* CF3COOH adsorbed on the Ru(0001)(2×2)-O surface with O in hcp hollows at 1/4 ML, non-dissociative adsorption, θ = 0.99 nm⁻²: rev-vdW-DF2 min. d(O–Ru), adsorbate O to surface Ru 2.15 Å